{"formula": "gaseous [AlI3]2", "case": "name: aluminium triiodide dimer", "xc": "ωB97M-V//ωB97X-D3(BJ)", "remark": "not checked against measurements", "adiabatic ionization energy (the cation is rearranged) [eV]": 8.57, "vertical electron affinity [eV]": 0.70, "adiabatic electron affinity (the anion is rearranged) [eV]": 2.08, "anion vertical detachment energy (the anion is rearranged) [eV]": 4.19}
{"formula": "amorphous phase of InGaZnO4 (270 K/ps quench)", "case": "In atom (bonded to 5 O; 2.86 Å from the defect) at an O vacancy holding two H (charge 0; as two H on metals; the missing O was bonded to 2 In and 1 Ga; nearest metals Ga at 1.8 Å, In at 2.3 Å, Zn at 2.8 Å, In at 2.9 Å and Zn at 3.5 Å)", "xc": "r²SCAN", "remark": "not checked against measurements; a learned potential made the glass; includes a lasting rearrangement of the glass; with the core hole its sign may differ", "initial-state In 1s binding-energy shift (relative to its element's mean in the defect-free film) [eV]": 0.41, "initial-state In 1s binding-energy shift (relative to the same atom without the defect) [eV]": -0.17}
{"formula": "monoclinic zirconium(IV) oxide", "case": "Zr-site Sr (Sr(Zr)), most stable geometry for each charge state", "xc": "HSE06", "remark": "not checked against measurements", "change in formation energy at a hydrostatic volume change of -1.5% (charge -2, Fermi level at the valence band top) [meV]": 260, "change in formation energy at a hydrostatic volume change of +1.5% (charge -2, Fermi level at the valence band top) [meV]": -253, "change in formation energy at -2% biaxial strain in the (001) plane (charge -2, Fermi level at the valence band top) [meV]": 648, "change in formation energy at +2% biaxial strain in the (001) plane (charge -2, Fermi level at the valence band top) [meV]": -586, "change in formation energy at -1% strain under uniaxial stress along [100] (charge -2, Fermi level at the valence band top) [meV]": 142, "change in formation energy at +1% strain under uniaxial stress along [100] (charge -2, Fermi level at the valence band top) [meV]": -149}
{"formula": "α-cristobalite SiO2(101) with 4.9 single Si-OH groups per nm²", "case": "reaction O-SiMe2(NMe2)* + O → O-SiMe2(NMeCH2)* + OH (hydrogen abstraction by a radical; following O-H* + SiMe2(NMe2)2 → O-SiMe2(NMe2)* + HNMe2; the grafted Si is bonded to one O of the surface), 1.63 nm² slab cell", "xc": "RPBE//r2SCAN+rVV10", "remark": "not checked against measurements", "reaction energy (from the separated reactants to the separated products) [eV]": -0.66}